Computed values

triclinic strontium lanthanum zirconium nitride (SrLa8Zr7N16) (space group P1) by r2SCAN -> bulk elastic modulus 175 GPa
orthorhombic calcium lanthanum gallium oxide (CaLaGaO4) (space group Pnma) by r2SCAN -> bulk elastic modulus 115 GPa
cubic Ta-Ir compound Ta3Ir (space group Pm-3n) by PBEsol -> bulk elastic modulus 263 GPa
trigonal thallium copper tin oxide (Tl2Cu3SnO6) (space group P-3m1) by r2SCAN+U+rVV10 -> bulk elastic modulus 49 GPa
trigonal aluminum tantalum sulfide (Al2TaS6) (space group P-31m) by r2SCAN+D4 -> bulk elastic modulus 43 GPa
rhombohedral osmium iridium aluminum silicide (Os3IrAlSi3) (space group R-3m) by r2SCAN -> bulk elastic modulus 299 GPa
tetragonal Ba4Sr8Ca4LaAsS16 (space group I4/m) by r2SCAN+rVV10 -> bulk elastic modulus 54 GPa
cubic palladium sulfide (Pd16S7) (space group I-43m) by r2SCAN -> bulk elastic modulus 144 GPa
Zr5Sb3O (space group Pnma) by r2SCAN -> bulk elastic modulus 111 GPa
NbNCl2 (space group C2/m) by r2SCAN+rVV10 -> bulk elastic modulus 27 GPa
cubic Na7O2(PO4) (space group P2_13) by PBEsol -> bulk elastic modulus 50 GPa
orthorhombic thorium molybdenum oxide (ThMo2O8) (space group P2_12_12_1) by r2SCAN -> bulk elastic modulus 41 GPa
tetragonal manganese iron cobalt antimonide (Mn3FeCo4Sb2) (space group I4/mmm) by r2SCAN -> bulk elastic modulus 110 GPa
monoclinic Zn23Cr7TiSnN32 (space group Cm) by r2SCAN -> bulk elastic modulus 164 GPa
monoclinic strontium silver vanadium oxide (SrAgVO4) (space group P2_1/c) by r2SCAN -> bulk elastic modulus 75 GPa
CsPd2As2 (space group I4/mmm) by r2SCAN -> bulk elastic modulus 32 GPa
tetragonal Mn-Ir-Au-Al compound Mn8Ir9Au5Al4 (space group P4/mmm) by r2SCAN -> bulk elastic modulus 180 GPa
cubic tantalum nickel silicide (TaNiSi) (space group F-43m) by r2SCAN -> bulk elastic modulus 203 GPa
orthorhombic radium chloride (RaCl2) (space group Pnma) by r2SCAN+rVV10 -> bulk elastic modulus 34 GPa
tetragonal cerium silicide (CeSi2) (space group I4_1/amd), non-spin-polarized by r2SCAN -> bulk elastic modulus 98 GPa
monoclinic beryllium aluminum tin nitride (BeAl2SnN4) (space group Cm) by r2SCAN -> bulk elastic modulus 187 GPa
trigonal BaAg2GeS4 (space group P3_121) by r2SCAN+rVV10 -> bulk elastic modulus 50 GPa
triclinic Na2Ca6Mn8Si15H3O42(BO3) (space group P1) by r2SCAN+U -> bulk elastic modulus 91 GPa
monoclinic K2Ba6CuTa3Nb6O30 (space group P2/m) by r2SCAN -> bulk elastic modulus 86 GPa
cubic iridium gallium silicide (Ir13Ga12Si16) (space group Pm-3m) by r2SCAN -> bulk elastic modulus 183 GPa
tetragonal cobalt iron selenide (CoFe4Se4) (space group I4/m) by r2SCAN -> bulk elastic modulus 68 GPa
ScTiO (space group P4/nmm) by r2SCAN -> bulk elastic modulus 149 GPa
triclinic Ba3PtV4(PO4)8 (space group P1) by r2SCAN+U -> bulk elastic modulus 65 GPa
triclinic LaBi10AuTa4O28 (space group P1) by r2SCAN -> bulk elastic modulus 102 GPa
monoclinic calcium magnesium nickel oxide (CaMg7Ni2O10) (space group C2/m) by r2SCAN -> bulk elastic modulus 166 GPa
orthorhombic Y-Zr-Sn-Bi compound Y3Zr2Sn2Bi (space group Cmcm) by r2SCAN -> bulk elastic modulus 81 GPa
Zr7N8 (space group Fmm2) by r2SCAN -> bulk elastic modulus 225 GPa